{"formula": "LaSnSiSb", "sg": "Pmmm, no. 47", "xc": "RPA@r2SCAN", "remark": "doubtful: the cell and its end members may not have kept one structure", "enthalpy of mixing ΔH_mix from the P4/mmm end members LaSn2Sb and LaSi2Sb [meV/atom]": 13.01}